Calculated properties

| compound | system | method | remark | E_B(Cl 2p3/2) (E_F = 0, calibrated to one experimental line) [eV] |
|---|---|---|---|---|
| adsorbate-free Ru(0001) | Cl atom (bonded to Si, and to Ru of the surface; one of 3 alike) of intact adsorbed SiCl4, adsorbate coverage of 0.99 per nm² | r²SCAN ΔSCF on r²SCAN+rVV10 geometries | its lab check passed, but had no case like this; at best metastable, as a reacted form is lower | 200.74 |